monoclinic Al3In3SbAs5 (Cm) was studied in PBEsol, where its E_form equals -0.09 eV per atom.
Within PET-OMat-S (machine-learned potential), hexagonal BaAg2Ge3 (P6/mmm) is found to have an E_form of -0.18 eV per atom.
tetragonal AgCuCdSiTe4 (I-4) was studied in r²SCAN+SOC, where its E_form equals -0.22 eV per atom.
Within r²SCAN+rVV10, tetragonal ScRhIr2 (P4/mmm) is found to have an E_form of -0.65 eV per atom.
Within r2SCAN, monoclinic magnesium molybdate (MgMoO4) (C2/c) is found to have an E_form of -2.41 eV per atom. Experimentally, MgMoO4 (C2/m) has a formation enthalpy of -1400.1 kJ/mol (298 K).
cubic Cu2Si (Fm-3m) was studied in revTPSS, where its E_form equals 0.10 eV per atom.
Within PBEsol, rhombohedral In2Al5P3As4 (R3m) is found to have an E_form of -0.39 eV per atom.
tetragonal Zr4Hf4SiGe3 (I4mm) was studied in LDA, where its E_form equals -0.71 eV per atom.
Within PBEsol, Ba2Li (I4/mcm) is found to have an E_form of 0.03 eV per atom.
orthorhombic Sr2Y2AgAuSe2Te4 (Amm2) was studied in WC (remark: doubtful: it includes the strain energy of another functional's geometry), where its E_form equals -1.30 eV per atom.
Within r²SCAN+rVV10, hexagonal TiPdAl (P6_3/mmc) is found to have an E_form of -0.69 eV per atom.
Within LDA, GaSb (R-3m) is found to have an E_form of -0.06 eV per atom. Experiment gives GaSb (zincblende, F-43m) a formation enthalpy of -43.9 kJ/mol, or -0.227 eV/atom (300 K).